Calculated properties

At the r2SCAN on r2SCAN+rVV10 geometries level, a surface Cu atom (bonded to H and 9 Cu; level with the adsorbate-free surface's top heavy atom; one of 3 alike) beside reacted GeH4 (split into GeH3 (on Cu) and H (on Cu)) on bare (111)-oriented copper surface (θ = 1.14 nm⁻²) (remark: other products may be lower) shows a Q_Bader of Cu (ground state) of 0.08 e and a q_Bader(Cu) with the core hole (hole charge included) of 0.57 e.